Calculated properties

At the DFT (PBEsol) level, the SrAgZn2In(100) surface [Imm2, orthorhombic] (4.3 Å film) shows a γ_surf of 0.8 J/m^2.
According to HISS, the Na2ScO6I(11-20) surface [R-3, rhombohedral] (11.0 Å film) has a conduction band minimum below the vacuum level of 4.7 eV.